DFT results

a free-standing (001) slab of polar orthorhombic (Pca21) ZrO$_{2}$ with 6 cation layers (polar axis [001], 1×2 slab with 2 OH⁻ added to the positively poled face and 2 H⁺ to the negatively poled face, 1 Zr replaced by Ba and 1 O removed per 53 Å² cell, Ba in the outermost cation layer of the positively poled face) was studied in r2SCAN+rVV10 (remark: not checked against measurements; includes a lasting rearrangement of the host), where its Ba incorporation energy per Ba (rock-salt BaO in, monoclinic ZrO$_{2}$ out) equals -1.745 eV per Ba.